Hf5Ge3B (P63/mcm, No. 193); r²SCAN; atomic volume: 17.2 Å^3/atom
YGeTe (P-3m1, No. 164), no spin; r2SCAN+rVV10; shear elastic modulus: 13.2 GPa; E-modulus: 35 GPa
Sn(PO4)F (C2/c, No. 15), (110) surface; r²SCAN; surface energy: 0.94 J/m2
platinum diphosphide (Pnnm, No. 58); r²SCAN; magnetization M: 0.00 Bohr magnetons per atom
Cu2ZnTiO4 (C2/m, No. 12); r²SCAN; atomic volume: 11.5 Å^3/atom
Cd(OH)F (P63mc); r2SCAN+rVV10; calculated band gap: 2.55 eV
Pb2BiTe3I (R3m, No. 160); r2SCAN+rVV10; magnetization M: 0.00 Bohr magnetons per atom
MgCdAs4 (F222, No. 22); G0W0 with spin-orbit coupling; calculated band gap: 1.58 eV
Li5CuS3 (I-4m2, No. 119); HSE; calculated lowest direct bandgap: 3.60 eV; ρ_calc: 2.41 g/cm3; energy above the lowest-energy combination of other phases: 4 meV per atom
Mn11Fe2Co25 (P-1, No. 2), (1-10) surface; r²SCAN; E_vac − E_F: 4.31 eV
Ti4ReN5 (I4/m, No. 87); HSE; calculated band gap: 0.00 eV
Zr6CuAu2 (I4/mmm, No. 139); r²SCAN; K_0: 123 GPa
Mg31Zn8RuO40 (P4/mmm); r²SCAN; atomic volume: 9.4 Å^3/atom
Li2TlZn4GaS8 (P-42m, No. 111); derived from HSE06, and from the study of doping limits (r2SCAN+rVV10, against HSE06's band edges); energy span from the hole-doping limit to the electron-doping limit: 0.81 eV
Na4Pt5H2 (P4/mnc, No. 128); r2SCAN+rVV10; ρ_calc: 10.36 g/cm3; energy above the lowest-energy combination of other phases: 233 meV per atom; cohesive energy E_c: 3.76 eV atom⁻¹; electronic DOS g(E_F): 0.21 per eV per atom
silicon carbide (Pm-3n, No. 223); HSE; calculated lowest direct bandgap: 3.05 eV; vs experiment: SiC (cubic, F-43m): smallest direct gap = 6.0 eV (300 K)